Computed values

ordered In0.5Al0.5P0.5Sb0.5 (space group R3m), in the InGaPSb lattice
functional: PBEsol
remark: without LO-TO splitting
top zone-centre optical mode: 421 cm⁻¹

Al4LaY (space group F-43m)
functional: HSE06
remark: without LO-TO splitting
top zone-centre optical mode: 353 cm⁻¹

Ba2CaNbO6 (space group C2/m), -3% [100] uniaxial strain
functional: PET-MAD-S 1.6 (machine-learned potential)
remark: without LO-TO splitting
top zone-centre optical mode: 762 cm⁻¹

Be4SiGe (space group R-3m)
functional: PBEsol
remark: without LO-TO splitting
top zone-centre optical mode: 530 cm⁻¹

CaLi2Sb2Zn (space group P-4m2)
functional: PBEsol
remark: without LO-TO splitting
top zone-centre optical mode: 350 cm⁻¹

C3HfNbTa (space group P3m1)
functional: PBEsol
remark: without LO-TO splitting
top zone-centre optical mode: 657 cm⁻¹

ordered LaTa0.5Nb0.5Se4 (space group C2)
functional: PET-OMAD-S (machine-learned potential)
remark: without LO-TO splitting
top zone-centre optical mode: 255 cm⁻¹

Hg2S2Se2Ti (space group Fmm2)
functional: PET-OMat-S (machine-learned potential)
remark: without LO-TO splitting
top zone-centre optical mode: 391 cm⁻¹

Be4CdZn3Se8 (space group P3m1)
functional: r2SCAN
remark: without LO-TO splitting
top zone-centre optical mode: 552 cm⁻¹

Pb3Se5Zn2 (space group C2/m)
functional: PBEsol
remark: without LO-TO splitting
top zone-centre optical mode: 252 cm⁻¹

Pb3SeTe2 (space group Immm), in the Ba3SeTe2 lattice
functional: PET-MAD-S 1.6 (machine-learned potential)
remark: without LO-TO splitting
top zone-centre optical mode: 74 cm⁻¹

Bi2Ga4SeSn (space group I-42m)
functional: PBEsol
remark: without LO-TO splitting
top zone-centre optical mode: 209 cm⁻¹

I2Br (space group C2), +3% uniaxial strain along [010]
functional: rVV10
remark: without LO-TO splitting
top zone-centre optical mode: 158 cm⁻¹

tetragonal YC2 (space group I4/mmm), -1% uniaxial strain along [110]
functional: HISS
remark: without LO-TO splitting
top zone-centre optical mode: 1779 cm⁻¹

ordered Ti2Mo0.5W0.5Al3 (space group C2/m)
functional: PET-OMat-S (machine-learned potential)
remark: without LO-TO splitting
top zone-centre optical mode: 347 cm⁻¹

Cd5Rb (space group P6/mmm)
functional: PET-MAD-S 1.6 (machine-learned potential)
remark: without LO-TO splitting
top zone-centre optical mode: 143 cm⁻¹

YbRu2Si2 (space group I4/mmm)
functional: PBEsol
remark: without LO-TO splitting
top zone-centre optical mode: 405 cm⁻¹

Mg4ZnGa (space group I422)
functional: PBEsol
remark: without LO-TO splitting
top zone-centre optical mode: 247 cm⁻¹

AlAs4BGa2 (space group P3m1), in the Ga2AlBP4 lattice
functional: PBEsol
remark: without LO-TO splitting
top zone-centre optical mode: 668 cm⁻¹

BiS3Sc (space group R3c), -0.8% [1-100] uniaxial strain
functional: PET-OMAD-S (machine-learned potential)
remark: without LO-TO splitting
top zone-centre optical mode: 331 cm⁻¹

RbSnH (space group P21/m), on the lattice of KSnH
functional: HSE06
remark: without LO-TO splitting
top zone-centre optical mode: 1567 cm⁻¹

Ni2In-type CoGeMn, +1.5% [11-20] uniaxial strain
functional: SevenNet-0 (machine-learned potential)
remark: without LO-TO splitting
top zone-centre optical mode: 251 cm⁻¹

C2LaNY2 (space group P-3m1), (0001) in-plane biaxial strain of -2%
functional: r2SCAN
remark: without LO-TO splitting
top zone-centre optical mode: 489 cm⁻¹

ordered TlGaS1.5Te0.5 (space group P3m1), at a pressure of 0.5 GPa
functional: rVV10
remark: without LO-TO splitting
top zone-centre optical mode: 255 cm⁻¹